Formula; Space group; System; Method; Remark; Result
hexagonal Cu5Au; P-62m, No. 189; point defect V_Cu^× (next to 2 Au and 10 Cu), 36-atom supercell; optB88-vdW; -; N(E) within ~0.4 eV of EF 0.299 states/eV per atom
hexagonal ZrSc2S3; P6_3/mmc, No. 194; point defect Mo_Zr, 1 of 6 replaced; r²SCAN+SOC; -; N(E) within ~0.4 eV of EF 0.473 states/eV per atom
LaIrCu; C2/m; neutral Ir vacancy, 36-atom cell; r2SCAN; -; N(E) within ~0.4 eV of EF 0.534 states/eV per atom
rhombohedral CuLaO3; R-3c, No. 167; -; r²SCAN+SOC; -; N(E) within ~0.4 eV of EF 0.239 states/eV per atom
orthorhombic Ga4Pd3PtBa2; C222, No. 21; point defect Ag_Pd (5-fold site), 1 of 9 replaced; PBEsol; -; N(E) within ~0.4 eV of EF 0.528 states/eV per atom
Ga5AlN5As; Cm; P substituting for N (site 3 of 5), 1 in 15; LDA; -; N(E) within ~0.4 eV of EF 0.042 states/eV per atom
rhombohedral Al4CoRhRu2; R3m, No. 160; -; r2SCAN; -; N(E) within ~0.4 eV of EF 0.447 states/eV per atom
orthorhombic VMo2WSe8; Pmm2, No. 25; point defect H_i^×, 24-atom supercell; optB88-vdW; -; N(E) within ~0.4 eV of EF 0.277 states/eV per atom
monoclinic Bi2Sb3GaTe9; Cm, No. 8; -; r²SCAN+D3(BJ); -; N(E) within ~0.4 eV of EF 0.147 states/eV per atom
monoclinic MoTa7; P2/m, No. 10; -; r²SCAN+SOC; -; N(E) within ~0.4 eV of EF 1.159 states/eV per atom
cubic Al4NiCo3Mn8; P-43m, No. 215; -; PBEsol; doubtful; "N(E) within ~0.4 eV of EF 0.611 states/eV per atom; spin polarization near the Fermi level 36.88 %; maximum atom-resolved spin moment 2.486 Bohr magnetons"
Mn2Fe3Ni3; P4mm; -; PBEsol; doubtful; "N(E) within ~0.4 eV of EF 1.066 states/eV per atom; spin polarization near the Fermi level 32.21 %; maximum atom-resolved spin moment 2.770 Bohr magnetons"
tetragonal chromium(III) nitride; I4/mmm, No. 139; point defect Pb_Cr, 1 of 16 replaced; r2SCAN; -; "N(E) within ~0.4 eV of EF 0.141 states/eV per atom; spin polarization near the Fermi level -12.51 %; M_tot per cell 2.79 Bohr magnetons; maximum atom-resolved spin moment 2.518 Bohr magnetons"
trigonal MoTaC2; P3, No. 143; -; SCAN; -; N(E) within ~0.4 eV of EF 0.295 states/eV per atom
cubic Fe4MoHf; F-43m, No. 216; point defect Zr_Hf, 1 of 4 replaced; r2SCAN; -; "N(E) within ~0.4 eV of EF 0.769 states/eV per atom; spin polarization near the Fermi level 39.66 %; M_tot per cell 38.93 Bohr magnetons; maximum atom-resolved spin moment 2.601 Bohr magnetons"
RuRhAl2; Fm-3m; -; LAK; doubtful; N(E) within ~0.4 eV of EF 0.340 states/eV per atom